DFT results

PET-OMAD-S (machine-learned potential) gives Lu4AsTe3 [Cmmm, no. 65] a bulk modulus of 57 GPa.

DFT (PBEsol) predicts that a 2D sheet of tantalum disulphide (uniaxially strained in-plane by +2.4%, normal to a shortest lattice vector) has an electron work function of 5.97 eV.

DFT (r2SCAN) gives moganite (silicon(IV) oxide) (uniaxially strained by +1.5% along [100]) a lattice parameter a of 14.01 Å, a lattice constant b of 4.852 Å, a unit-cell edge length c of 8.778 Å, a density of 2.595 g/cm^3, an average nearest-neighbor distance ⟨dNN⟩ of 1.612 Å and a minimum first-shell coordination distance d_min of O of 1.611 Å. In experiments on unstrained SiO2 (hexagonal), the density is 2650 kg/m³ (298 K).

PET-OMat-S (machine-learned potential) gives the Co-Pt-Ni-Al compound CoPtNi2Al4 [I4mm, no. 107] a Hill shear modulus of 51.85 GPa, an aggregate Young's modulus Y (VRH) of 140.7 GPa, a C11 of 270.0 GPa, a C12 of 65.59 GPa, a C13 of 154.5 GPa and a C33 of 180.9 GPa.

GFN1-xTB (tight binding) predicts that GaAl3P2As2 [C2, no. 5] has a volume of 21.8 A^3/atom.

r2SCAN+rVV10 predicts that Sn3CdO4 [Amm2] (on the lattice of Sn3ZnO4) has an average nearest-neighbor distance ⟨dNN⟩ of 2.162 Å and a mean distance between the cadmium site and the 4 closest atoms of 2.254 Å.

SevenNet-0 (machine-learned potential) predicts that MgGeIn2Sb2O8 [Cm, no. 8] (remark: doubtful: it relaxed to a cell whose proportions differ from the given one's by over 8%) has a lowest q = 0 optical phonon frequency ν_opt (minus sign if imaginary) of 56.46 1/cm.

DFT (PBEsol) gives RbAgSiF6 [P312] a lattice parameter a of 5.750 Å, a unit-cell edge length c of 5.402 Å, a density of 3.601 g/cm^3 and an average nearest-neighbor distance ⟨dNN⟩ of 1.913 Å.